Simulation summary

Formula, Symmetry, Case, Theory, Result
Mg2SnSiN4, I-4, "(100) facet, 11.8 Å film", GGA-PBEsol, mean distance to the nearest neighbour 1.869 Å; distance between the film's outermost nuclei 10.86 Å; shortest distance between two atoms 1.728 Å
W2MoSi6, -, "(001) film, about 10 Å thick ({100} on the underlying tetragonal axes), with Ta for the outermost W", GGA-PBE, mean distance to the nearest neighbour 2.598 Å; height between the outermost atoms 8.068 Å; distance from a replaced site to the nearest atom of the rest of the film 2.630 Å